Calculated properties

Compound & Symmetry & Functional & Remark & Formation energy [eV atom⁻¹] \\
\hline
BaGa$_3$Al & I4mm, tetragonal & PET-OMAD-S (machine-learned potential) & - & -0.40 \\
GaAl$_3$As$_3$Sb & Cm, monoclinic & r2SCAN+rVV10 & doubtful: it includes the strain energy of another functional's geometry & -0.46 \\
MoNiCu$_2$ & P4mm, tetragonal & MACE-MPA-0 (machine-learned potential) & - & 0.06 \\
Ti$_3$Nb$_3$Au$_2$ & R32, rhombohedral & r2SCAN+rVV10 & - & -0.31 \\
Sr$_2$HfSnO$_6$ & C2/m, monoclinic & DFT-r2SCAN & - & -3.08 \\
LuPt$_2$Al$_3$ & P6/mmm, hexagonal & PET-OMAD-S (machine-learned potential) & - & -0.90 \\
dolomite-type BaB$_2$SnO$_6$ & - & DFT-HSE06 & - & -2.53 \\
CaInVF$_6$ & P312, trigonal & DFT-HSE06 & - & -3.21 \\